| crystal | symmetry | system | functional | remark | result |
|---|---|---|---|---|---|
| P21/c phase of HfO2 | - | pinned to the (101) surface mesh of the polar phase at +3% biaxial strain, own lowest-energy film orientation | DFT (LDA) | not checked against measurements | ⟨ε^S⟩, static relative permittivity 17.6; static permittivity normal to the film (at fixed strain, with its long axis at about 45° to the film's normal, its twofold axis in the film's plane and the normal within its obtuse angle) 19.0; average high-frequency dielectric constant ε∞ 5.11; smallest principal static relative permittivity, strain-clamped 14.7; intermediate principal static dielectric constant at constant strain 17.9; highest principal component of the static clamped-strain permittivity 20.1 |
| Y–Gd co-doped polar o-phase HfO2 (Pca2_1) with Y on 3.12% and Gd on 3.12% of cation sites, compensated by vacancies on 1.56% of O sites | - | fully relaxed Hf30YGdO63 supercell, one special quasi-random structure | DFT (LDA) | not checked against measurements | average high-frequency dielectric constant ε∞ 5.10 |
| gallium mononitride | - | tungsten-for-gallium substitution, defect charge +3, conc. 1E20 cm-3, w/o free-carrier scattering, directional avg. | HSE06 (partly with r2SCAN force constants) + T-matrix and Boltzmann transport | the same calculation in r2SCAN missed its lab check on dopants that give free carriers; from a small supercell, whose images affect the defect strongly | phonon thermal conductivity at 300 K with the defect's mass mismatch but unchanged force constants 116 W m-1 K-1 |
| orthorhombic antipolar Hf0.5Zr0.5O2 (space group No. 61, Pbca) containing magnesium on 3.12% of its cation sites and charge-balancing oxygen vacancies on 1.56% of its O sites | - | εxx = εyy = 0% referred to the polar phase's (001) plane, this phase's own lowest-energy orientation, one SQS realization, Zr16Hf15MgO63 | r2SCAN+rVV10 | - | cell volume normalised by the number of cation sites 33.44 Å³; average biaxial film stress σf (compressive negative) 1.6 GPa |
| dissociative attachment process e + TeOF4 → F + TeOF3⁻ in the gas phase | - | - | PBE0-D3(BJ)//ωB97X-D3(BJ) | not checked against measurements | reaction threshold energy from thermochemistry at 0 K -1.62 eV |
| cubic metallic rhodium | #225 | pure shear stress on the (111) plane in the [-1-12] direction | DFT (r2SCAN) | - | relative volume change at 1.4% shear strain 0.0 %; relative volume change at 3.5% shear strain 0.1 %; relative volume change at 7% shear strain 0.3 %; relative volume change at 10.5% shear strain 0.7 %; relative volume change at 14% shear strain 1.2 %; relative volume change at 17.5% shear strain 1.9 % |
| GaAs | F-43m | coherent twin boundary on (111), a rotation twin, under 3% compressive strain along the plane's normal, counting the work against that constant stress, repeated every 35 Å | HSE06 on r2SCAN geometries | not checked against measurements; a shift away from the gap comes only from the repetition | calculated decrease in band gap 0.050 eV; ΔEv relative to the perfect crystal -0.005 eV; conduction band offset relative to the perfect crystal (positive upward) -0.055 eV |
| alpha-cristobalite SiO2 (101) surface, single silanol coverage 4.9 /nm² | - | reaction O-MoCl4* + SiH4 → O-MoHCl3* + SiH3Cl (ligand swap with a co-reactant; following O-H* + MoCl5 → O-MoCl4* + HCl; the grafted Mo is bonded to one O of the surface), 1.63 nm² supercell | transition-state theory on RPBE//r2SCAN+rVV10 | not checked against measurements | decadic logarithm of the rate per available site in 1/s, from the gas phase over the barrier, at 1 Torr and 100 °C -12.4; decadic logarithm of the rate per available site in 1/s, from the gas phase over the barrier, at 1 Torr and 200 °C -9.3; decadic logarithm of the rate per available site in 1/s, from the gas phase over the barrier, at 1 Torr and 300 °C -7.3; decadic logarithm of the rate per available site in 1/s, from the gas phase over the barrier, at 1 Torr and 400 °C -5.8 |